Calculated properties

Q: What does HSE06 ΔSCF on r2SCAN+rVV10 geometries give for a surface Si atom (bonded to 3 Si, and to N of the adsorbate; level with the adsorbate-free surface's top heavy atom) beside the adsorbed product of the step Si-H* + HfCp(NMe2)3 → Si-NMe2* + HfH(C5H5)(NMe2)2 on Si(100)-(2×1) with two H atoms per dimer, one at each end (surface coverage 0.85 nm⁻²) (remark: the product may have lower forms)?
A: The Si 2p3/2 BE (vs. E_vac of the adsorbate-free surface, one-point calibration to experiment) is 104.46 eV and the silicon 2p3/2 core-electron binding energy shift (ΔCEBE) from the same level in the substrate is 0.55 eV.

Q: What does HSE06 ΔSCF on r2SCAN+rVV10 geometries give for a Si atom (in C2H7O2Si; bonded to O and 2 C, and to O of the surface) of the adsorbed product of the step O-SiMe2(NMe2)* + H2O2 → O-SiMe2(OOH)* + HNMe2 (earlier: SiMe2(NMe2)2 binds at O-H and loses NMe2 as HNMe2) on (101)-oriented α-cristobalite SiO₂ with a single-silanol surface concentration of 4.9 × 10¹⁴ cm⁻² (surface coverage 0.61 nm⁻²) (remark: its lab check passed, but had no case like this; the product may have lower forms)?
A: The Si 2p3/2 BE (vs. E_vac of the adsorbate-free surface, one-point calibration to experiment) is 107.31 eV and the silicon 2p3/2 core-electron binding energy shift (ΔCEBE) from the same level in the substrate is -1.38 eV.